Task: estimate the r²SCAN result for an α-In2Se3-type monolayer of GaInSe2Te (Se-Ga-Te-In-Se from the bottom) (the polar form is the one with its fourfold metal below, in a form that is polar, but stacked as AbBaC, on the polar form's lattice) (remark: not checked against measurements; rough, as the gap is nearly or fully closed; the gap closes away from the polar form, so it's sensitive to the k-mesh).
Answer: energy relative to the polar phase -4.24 meV per 5-atom cell

Q: What does r²SCAN+rVV10 give for a monolayer of Al$_{2}$SSe$_{2}$ adopting the α-In$_{2}$Se$_{3}$ structure, layer sequence Se–Al–Se–Al–S from top to bottom (AbCaB form (two octahedral metals, centred middle anion) strained to the polar lattice, vs. polar form with the bottom metal fourfold) (remark: not checked against measurements)?
A: The energy relative to the polar phase is 224.30 meV per 5-atom cell.

Q: What does LDA give for AlInSSe$_{2}$ in a single α-In$_{2}$Se$_{3}$-type layer with bottom-up stacking Se, Al, S, In, Se (AbBaC polar variant, separately relaxed lattice constant, reference polar form with tetrahedral metal at the bottom) (remark: not checked against measurements)?
A: The energy relative to the polar phase is 3.35 meV per 5-atom cell.